Computed values

Within DFT (r2SCAN), AuPt₂Mg₃ [P4/mmm, #123] (biaxial ε∥ = +1.5%, (110) plane) is found to have a strain normal to the (110) plane of -1.459 %.

Within DFT (r2SCAN), RuO₂ (ruthenium dioxide) [P4₂/mnm, #136] (biaxial ε∥ = +2%, (110) plane) is found to have a strain normal to the (110) plane of -0.936 %.

Within DFT (r2SCAN), NiGe (nickel germanide) [P4/nmm, #129] (biaxial ε∥ = -4.5%, (110) plane) is found to have a strain normal to the (110) plane of 2.937 %.

Within DFT (r2SCAN), NiRh₂MgC [P4/mmm, #123] (biaxial ε∥ = -0.8%, (110) plane) is found to have a strain normal to the (110) plane of 0.662 %.

Within DFT (r2SCAN), CdSb2 [I4122] (+0.75% biaxial strain in the (110) plane) is found to have a strain normal to the (110) plane of -0.403 %.

Within DFT (r2SCAN), Cu₂AgSbTe₄ [I4̄2m, #121] (biaxial ε∥ = -1.5%, (110) plane) is found to have a strain normal to the (110) plane of 1.357 %.

AgCuCa₁₀ [I4/mmm, #139] (biaxial ε∥ = -1.2%, (110) plane) was studied in DFT (r2SCAN), where its strain normal to the (110) plane equals 0.666 %.

ZnMnLa₆N₂ [I4/mmm, #139] (biaxial ε∥ = +1.2%, (110) plane) was studied in DFT (PBEsol), where its strain normal to the (110) plane equals -0.979 %.

Within DFT (PBEsol), Rb2HgO2 [I4/mmm] (-2% biaxial strain in the (110) plane) is found to have a strain normal to the (110) plane of 1.324 %.

Bi₂O₂Se (bismuth oxyselenide) [I4/mmm, #139] (biaxial ε∥ = -3%, (110) plane) was studied in DFT (PBEsol), where its strain normal to the (110) plane equals 1.838 %.

Within DFT (r2SCAN), Ti5MoCo4 [P4/mmm] (-0.75% biaxial strain in the (110) plane) is found to have a strain normal to the (110) plane of 0.772 %.

Within DFT (r2SCAN), CsPbBr₃ (cesium lead bromide) [I4/mcm, #140] (biaxial ε∥ = +0.8%, (110) plane) is found to have a strain normal to the (110) plane of -0.458 %.